DFT results

Within r2SCANh, inverse spinel Ga2MgO4 (Imma) is found to have an E_form of -2.41 eV atom⁻¹.
Within r2SCAN+rVV10, MoGa15Se40 (P1) (remark: the magnetic order is undecided) is found to have a largest atomic magnetic moment of 0.77 μB, a μ_0M_s of 0.01 T and an energy gain of the FM state over the most stable alternative spin configuration of 0.0 meV per magnetic atom.